{"compound": "fourfold-coordinated F adjacent to Ge and Sr in ZrO₂ at Δμ(O) = −1.2 eV", "method": "VASP (HSE06 single points, Freysoldt)", "depth of the first electron [eV]": 1.14, "optical depth of the first electron [eV]": 2.70}
{"compound": "fourfold-coordinated vacancy adjacent to one Al dopant in polar HfO₂ at Δμ(O) = −2 eV", "method": "Our DFT code (r2SCAN, Freysoldt)", "depth of the first electron [eV]": 1.84, "relaxation energy of the first electron [eV]": 1.13, "binding energy [eV]": 0.721}
{"compound": "four-coordinate vacancy with Sn and La neighbors in Y₂O₃ (Δμ(O) = −3 eV)", "method": "VASP (PBEsol, Makov-Payne)", "depth of the first electron [eV]": 2.70, "optical depth of the first electron [eV]": 3.95}